[DFT-r2SCAN] CuPt4K (space group P-6m2): density = 13.57 g/cm³, cohesive energy = 4.73 eV/atom, states at Fermi level = 0.596 per eV per atom
[DFT-r2SCAN] AgThPO (space group C2/m), elements: metals: energy of the cheapest swap of two unlike atoms = 1.70 eV
[r²SCAN+rVV10] LiGe10MoTe8Se4 (space group Cm): bulk modulus = 38 GPa
[DFT-r2SCAN] Sc3CuGeS7 (space group R-3): formation energy = -1.44 eV per atom
[DFT-r2SCAN] Hf5C4Bi3 (space group C2/m): net magnetic moment = 0.00 μB per atom
[DFT-r2SCAN] Ti3Cr2InN4 (space group P63/mmc), neutral point defect V_In, at the In-rich extreme: formation energy = 1.28 eV
[DFT-r2SCAN] ZrWC2 (space group P63/mmc), (20-21) surface: surface energy = 2.86 J/m²
[DFT-r2SCAN] In2Zr3N2 (space group R-3m): density = 7.57 g/cm³, energy above competing phases = 102 meV/atom, cohesive energy = 5.68 eV/atom, states at Fermi level = 0.45 per eV per atom
[DFT-r2SCAN] Sn7Co16Fe8Si (space group Fm-3m): volume = 13.0 Å³ per atom
[r²SCAN+rVV10] CdNa2GeS4 (space group I-4): net magnetic moment = 0.00 μB per atom
[DFT-r2SCAN] boron nitride (space group R3m): mean electron effective mass = 0.59 electron masses
[DFT-r2SCAN] 1T-Ta2CS2 (space group P-3m1): volume = 16.6 Å³ per atom
[r²SCAN+rVV10] Ge3SbTe5 (space group P3m1): computed band gap = 0.00 eV
[r²SCAN+rVV10] Al2Mg2Se5 (space group R-3m): net magnetic moment = 0.00 μB per atom
[DFT-r2SCAN] RuYSi (space group P4/nmm): net magnetic moment = 0.00 μB per atom
[DFT-r2SCAN] Pt23Ti3Mg2 (space group R-3m): density = 18.32 g/cm³, energy above competing phases = 28 meV/atom, cohesive energy = 5.90 eV/atom, states at Fermi level = 0.77 per eV per atom
[r²SCAN+rVV10] Al8Hg6PbTe20 (space group C2): computed band gap = 1.04 eV
[DFT-r2SCAN] Al2BiYO6 (space group Pmn21): net magnetic moment = 0.00 μB per atom
[DFT-r2SCAN] hafnium(IV) carbide (space group P63/mmc): bulk modulus = 193 GPa [expt.: HfC (Fm-3m): bulk modulus 241 GPa (298 K)]
[DFT-r2SCAN] GaCuBaNa2Si3 (space group Pmn21): volume = 23.5 Å³ per atom
[DFT-r2SCAN] Be2RuH6 (space group C2/m): density = 2.50 g/cm³, energy above competing phases = 146 meV/atom, cohesive energy = 3.10 eV/atom
[learned potential, on a structure that it relaxed and DFT didn't] Au4Cu55Si7 (space group P-1), (001) slab: adsorption energy of H by a learned potential, on a structure that it relaxed and DFT didn't = 0.10 eV, adsorption energy of O by a learned potential, on a structure that it relaxed and DFT didn't = 1.48 eV, adsorption energy of H less that of O by a learned potential, on a structure that it relaxed and DFT didn't = -1.38 eV
[HSEsol] BeAl4GeN6 (space group P21): computed least direct gap = 5.33 eV, computed band gap with spin-orbit coupling = 5.33 eV, density = 3.84 g/cm³, energy above competing phases = 14 meV/atom
[DFT-r2SCAN] VUNaO6 (space group P21/c): net magnetic moment = 0.00 μB per atom